DFT results

Compound	Case	Method	Remark	Hf 4f7/2 CLS relative to the substrate component [eV]
F/a-HfO2 at 6.7 F atoms nm⁻²	surface Hf atom (bonded to 3 O and 4 F, and to N of the adsorbate; 2.7 Å below the adsorbate-free surface's top heavy atom) beside intact adsorbed aniline, coverage = 0.84/nm2	HSE06 ΔSCF on r2SCAN+rVV10 geometries	its lab check passed, but had no case like this; one small patch, and a learned potential made the glass; the surface is metastable, as it has a lower form; less sure for a transition metal in a compound	0.79